Calculated properties

Formula & Space group & Case & Functional & Remark & Result \\
\hline
Ta-W compound TaW3 & - & thin film exposing the (010) face, parent-cubic {110} orientation, thickness of about 9 Å, with replacement of the outermost tantalum by titanium & hybrid DFT (HSE06) & - & D(E) averaged from about 0.2 eV below to about 0.2 eV above E_F 0.624 states/eV per atom \\
Rh3GeBi2 & No. 8 & Pb_Bi, sublattice concentration 1/12 & DFT (PBEsol) & - & D(E) averaged from about 0.4 eV below to about 0.4 eV above E_F 0.531 states/eV per atom \\
Ba-Pt-In compound Ba2Pt2In & No. 15 & (100)-oriented surface, 10.1 Å thin film & HISS & - & vacuum work function 2.34 eV \\
Sc2AsSb & No. 123 & (110)-oriented surface, 11.2 Å thin film & HISS+SOC & doubtful & calculated E_g^dir 0.222 eV \\